{"compound": "germanium-doped diamond (Fd-3m, 1.56% of C sites substituted, 2.8×10²¹ cm⁻³)", "system": "periodically doped with neutral impurities, r2SCAN cell parameters from before doping, excluding SOC", "method": "LAK on r2SCAN geometries", "remark": "not checked against measurements", "M_rms·V_cell for dopant scattering of electrons (q = 0.88 Å⁻¹, states 0.00 eV from Ec) [eV Å³]": 17}
{"compound": "Se-doped β-Ga2O3 (C2/m, 1.11% of O sites substituted, 6.3×10²⁰ cm⁻³)", "system": "neutral dopant superlattice, 3 Ga nearest neighbors, 1 of them tetrahedrally coordinated, lattice fixed at the undoped r2SCAN value, without SOC", "method": "r2SCAN meta-GGA", "remark": "not checked against measurements", "M_rms·V_cell for dopant scattering of electrons (q = 0.56 Å⁻¹, states 0.92 eV from Ec) [eV Å³]": 21}
{"compound": "In-doped wurtzite CdS (P6₃mc) with In on 2.78% of the Cd sites (5.5×10²⁰ cm⁻³)", "system": "periodic doping, neutral charge state, lattice vectors held at pristine r2SCAN+rVV10 values, SOC off", "method": "HSE06 on r2SCAN geometries", "remark": "not checked against measurements", "M_rms·V_cell for dopant scattering of electrons (q = 0.47 Å⁻¹, states 0.85 eV from Ec) [eV Å³]": 200}
{"compound": "cubic ZnS (F-43m) doped with Br on 3.12% of the S sites (8.0×10²⁰ cm⁻³)", "system": "periodically doped with neutral impurities, r2SCAN cell parameters from before doping, excluding SOC", "method": "LAK on r2SCAN geometries", "remark": "not checked against measurements", "M_rms·V_cell for dopant scattering of electrons (q = 0.58 Å⁻¹, states 1.17 eV from Ec) [eV Å³]": 30}
{"compound": "Te-doped 2H-WS2 (P63/mmc) with 2.08% of S sites substituted (7.7×10²⁰ cm⁻³)", "system": "layered bulk, neutral dopants in a periodic supercell, undoped r2SCAN+rVV10 lattice parameters, without SOC", "method": "TASK on r2SCAN+rVV10 geometries", "remark": "not checked against measurements", "M_rms·V_cell for dopant scattering of electrons (q = 0.66 Å⁻¹, states 0.00 eV from Ec) [eV Å³]": 19}
{"compound": "R3m InGaZnO4 with Sr substituted for 6.25% of the Zn atoms (7.7×10²⁰ cm⁻³)", "system": "crystalline, separate Ga and Zn layers, periodic dopants (q = 0, site sym. m), undoped r2SCAN cell, w/o SOC", "method": "LAK on r2SCAN geometries", "remark": "not checked against measurements", "M_rms·V_cell for dopant scattering of electrons (q = 0.60 Å⁻¹, states 1.09 eV from Ec) [eV Å³]": 22}
{"compound": "Zn2SnO4 (P4122) doped with 1.5×10^21 cm^-3 Si on Sn sites (12.5% substitution)", "system": "periodically doped with neutral impurities, r2SCAN cell parameters from before doping, excluding SOC", "method": "LAK on r2SCAN geometries", "remark": "not checked against measurements", "M_rms·V_cell for dopant scattering of electrons (q = 0.81 Å⁻¹, states 1.69 eV from Ec) [eV Å³]": 38}
{"compound": "P-4m2 phase of Si3Ge in which lead substitutes for 12.5% of the germanium atoms (1.5×10²¹ dopants per cm³)", "system": "ordered alloy, periodically repeated neutral dopants, lattice constants fixed at the undoped r2SCAN values, no SOC", "method": "TASK on r2SCAN geometries", "remark": "not checked against measurements", "M_rms·V_cell for dopant scattering of electrons (q = 1.14 Å⁻¹, states 0.20 eV from Ec) [eV Å³]": 59}